## AlBa2SiP in P21/m, no. 11
DFT (r2SCAN) results
formation energy from the elements: -0.77 eV/atom

## GaInAs2 in I-42m, no. 121, neutral As on the Ga site (site 1 of 2), 32-atom cell, from the pure elements
r2SCAN-L results
remark: doubtful: it includes the strain energy of another functional's geometry
energy of formation: 2.19 eV